With r2SCAN+rVV10, we obtain for regular Hf–O bond, near-interface, HfO2 on GaN(0001) (1.4 Å into the amorphous HfO2 from interface 1, the Ga face, (0001), of GaN against HfO2, total charge 0, reaction: among the atoms of Hf-O + H2, a step that breaks H-H and forms O-H, Hf-H and Hf-H) (remark: one path at one site in one model; not checked against measurements) an energy of the initial state relative to the neutral site alone and H2 in the gas of 1.04 eV and an energy of the final state relative to the neutral site alone and H2 in the gas of 1.01 eV.

Calculations on an O vacancy close to the interface of polar 4H-SiC surfaces with nitrided SiO2 (0.6 Å into the amorphous SiO2 from interface 2, the C face, (000-1), of 4H-SiC against nitrided SiO2, total charge 0, reaction: Si-C + H2 → Si-H + H-C) with r2SCAN+rVV10 (remark: one path at one site in one model; may include a change elsewhere in the stack; the reactants have a lower arrangement; not checked against measurements) yield an energy of the initial state relative to the neutral site alone and H2 in the gas of 0.33 eV.

With HISS, we obtain for a regular Si-O bond near the interface of HfO2/nitrided SiO2 on Si(001) (1.4 Å into the amorphous SiO2 from interface 2, the first interface of SiO2 with HfO2, total charge 0, reaction: Si-O + H2 → Si-H + H-O) (remark: one path at one site in one model; an end point may not be fully relaxed; the reactants have a lower arrangement; not checked against measurements) an energy of the initial state relative to the neutral site alone and H2 in the gas of 0.15 eV.

With RPBE, we obtain for regular Hf–O bond, near-interface, HfO2 on GaAs(110) (1.8 Å into the amorphous HfO2 from interface 1, the upper (110) face of GaAs against HfO2, total charge 0, reaction: Hf-O + H2 → Hf-H + H-O) (remark: one path at one site in one model; the reactants have a lower arrangement; not checked against measurements) an energy of the initial state relative to the neutral site alone and H2 in the gas of 0.94 eV.

Calculations on a near-interfacial O vacancy in the am-Al2O3/SnO(001) heterostructure (2.7 Å into the amorphous Al2O3 from interface 1, total charge 0, reaction: the O vacancy + H2 → 2 H on its cations) with RPBE (remark: one path at one site in one model; not checked against measurements) yield an energy of the initial state relative to the neutral site alone and H2 in the gas of 0.25 eV and an energy of the transition state relative to the neutral site alone and H2 in the gas of 0.80 eV.

With HISS, we obtain for near-interface V_S, amorphous HfO2 on 1L MoS2 (1.5 Å into the monolayer MoS2 from interface 2, total charge 0, reaction: the S vacancy + H2 → 2 H on its cations) (remark: one path at one site in one model; not checked against measurements) an energy of the initial state relative to the neutral site alone and H2 in the gas of 0.11 eV and an energy of the final state relative to the neutral site alone and H2 in the gas of -0.36 eV.